Formula	Space group	Case	Functional	Remark	Result
Ga4Al4P7As	P1, triclinic	neutral H in an interstitial position (H(i)), supercell of 32 atoms	DFT-r2SCAN	doubtful	net spin moment of the cell 0.333 μB; largest spin moment on one atom 0.022 μB
PbCo2F6	P-31m, trigonal	neutral Pb on the Co site (Pb(Co)), supercell of 27 atoms	B1WC	-	net spin moment of the cell 15 μB; largest spin moment on one atom 2.730 μB
InAl3As3Sb	Pm	neutral As vacancy (next to 4 Al), 32-atom cell	WC	doubtful: the moment doesn't fit the electron count, so bands are partly filled on this k-mesh	net spin moment of the cell 0.776 μB; largest spin moment on one atom 0.191 μB
La2Cd2PSbO2	P4mm, tetragonal	Sn incorporated on the Sb sublattice (Sn(Sb)), 1 out of 4	DFT-PBEsol	doubtful	net spin moment of the cell 0.322 μB; largest spin moment on one atom 0.065 μB
Cd5ZnSe2Te4	P3m1, trigonal	Sb incorporated on the Te sublattice (Sb(Te)) (site 2 of 4), 1 out of 16	TASK	doubtful: the moment doesn't fit the electron count, so bands are partly filled on this k-mesh	net spin moment of the cell 0.849 μB; largest spin moment on one atom 0.195 μB
SrLa2O4	Fd-3m, cubic	Hf incorporated on the La sublattice (Hf(La)), 1 out of 8	DFT-r2SCAN	-	net spin moment of the cell 1 μB; largest spin moment on one atom 0.034 μB
A15 Mo3Ge	-	Fe incorporated on the Ge sublattice (Fe(Ge)), 1 out of 8	OFR2	doubtful	net spin moment of the cell 2.94 μB
Mg2SiTe4	I-42m	Bi substituting for Si, 1 in 8	DFT-PBEsol	-	net spin moment of the cell 0.997 μB; largest spin moment on one atom 0.116 μB